First-principles data

r²SCAN predicts that ScCuSi [#139] has a net magnetic moment μ of 0.00 μB per atom.
r²SCAN+rVV10 gives SrHgGeSe4 [#40] a net magnetic moment μ of 0.00 μB per atom.
r²SCAN predicts that K2NaCu3P2 [#166] has a net magnetic moment μ of 0.00 μB per atom.
vdW-DF-cx gives Mo2CCl2 [#164] a net magnetic moment μ of 0.00 μB per atom.
r²SCAN predicts that LuOI [P4/nmm] has a net magnetic moment μ of 0.00 μB per atom.
r²SCAN+rVV10 gives NaPF6 [Fm-3m] a net magnetic moment μ of 0.00 μB per atom.
r²SCAN+rVV10 gives Cs2TlBeI5 [I4/mcm] a net magnetic moment μ of 0.00 μB per atom.
r²SCAN+rVV10 predicts that NaLiS [#194] has a net magnetic moment μ of 0.00 μB per atom.
r²SCAN predicts that Rb2MgSnO4 [#10] has a net magnetic moment μ of 0.00 μB per atom.
r²SCAN gives ScZr2Sn [#123] (remark: the magnetic order is undecided) a net magnetic moment μ of 0.00 μB per atom.
r²SCAN+rVV10 gives UO3 [#63] a net magnetic moment μ of 0.00 μB per atom.
r²SCAN predicts that Na2Mg(CO3)2 [#147] has a net magnetic moment μ of 0.00 μB per atom.
r²SCAN gives TlAg(CN)2 [#123] a net magnetic moment μ of 0.00 μB per atom.
r²SCAN predicts that Ca4Al4Si4H3 [#156] has a net magnetic moment μ of 0.00 μB per atom.
r²SCAN gives langbeinite-type K2Mg2Be3F12 a net magnetic moment μ of 0.00 μB per atom.
GGA-PBEsol predicts that ZrVO3(PO4) [#147] has a net magnetic moment μ of 0.00 μB per atom.
r²SCAN+rVV10 predicts that LiSbSBr2 [#63] has a net magnetic moment μ of 0.00 μB per atom.
r²SCAN gives KSn2As2 [#166] a net magnetic moment μ of 0.00 μB per atom.
r²SCAN+rVV10 gives Sr(IO3)2 [#43] a net magnetic moment μ of 0.00 μB per atom.
r²SCAN+rVV10 gives Hg2SnF4 [I4/m] a net magnetic moment μ of 0.00 μB per atom.
r²SCAN predicts that Li4FeAs2 [Pma2] has a net magnetic moment μ of 0.00 μB per atom.
r²SCAN+rVV10 predicts that Y2AsTe3 [#115] has a net magnetic moment μ of 0.00 μB per atom.
r²SCAN+D4 predicts that Te3Cl2 [#14] has a net magnetic moment μ of 0.00 μB per atom.
GGA-PBEsol gives RaBaN2H2 [P4mm] a net magnetic moment μ of 0.00 μB per atom.
r²SCAN predicts that LiMg6Ga [#38] has a net magnetic moment μ of 0.00 μB per atom.
r²SCAN+rVV10 gives Ca2RuH6 [#225] a net magnetic moment μ of 0.00 μB per atom.
r²SCAN+D4 gives Mo2BTeSe4 [#156] a net magnetic moment μ of 0.00 μB per atom.
r²SCAN gives SrCuZn [#62] a net magnetic moment μ of 0.00 μB per atom.
r²SCAN gives TlNbWO6 [Imma] a net magnetic moment μ of 0.00 μB per atom.
r²SCAN+rVV10 gives LiYZnTe3 [#36] a net magnetic moment μ of 0.00 μB per atom.
GGA-PBEsol gives Sr2MgMoN4 [#152] a net magnetic moment μ of 0.00 μB per atom.
r²SCAN+rVV10 gives BaMnGe [P4/nmm] a net magnetic moment μ of 0.00 μB per atom.